{"formula": "neutral Kr atom interacting with a neutral Ru atom in vacuum", "case": "lowest electronic state found, head-on collision, vs. center-of-mass energy", "xc": "scalar-relativistic PBE0", "remark": "not checked against measurements", "distance of closest approach r_0 at E = 1 eV [angstrom]": 2.322, "distance of closest approach r_0 at E = 3 eV [angstrom]": 1.976, "distance of closest approach r_0 at E = 10 eV [angstrom]": 1.688, "distance of closest approach r_0 at E = 30 eV [angstrom]": 1.423, "distance of closest approach r_0 at E = 100 eV [angstrom]": 1.142, "distance of closest approach r_0 at E = 300 eV [angstrom]": 0.901}
{"formula": "short-circuited IrO2(100)/Pca2_1-Hf0.5Zr0.5O2(001)/IrO2(100) heterostructure with each electrode terminated by its O plane", "case": "8 cation planes thick, ordered alloy, rutile IrO2 strained to fit the film, abrupt single-domain model, polarization counted from cubic fluorite, polarized from bottom to top, with one O moved from the film's outermost layer into the electrode at the bottom interface, one per 79 Å², neutral cell, planes counted from the interface that the polarization points away from", "xc": "r2SCAN+rVV10", "remark": "not checked against measurements; the defect is spread over several sites; the film became distorted at an interface", "average cation charge from Bader analysis in cation layer 7 [e]": 2.66, "average cation charge from Bader analysis in cation layer 8 [e]": 2.63}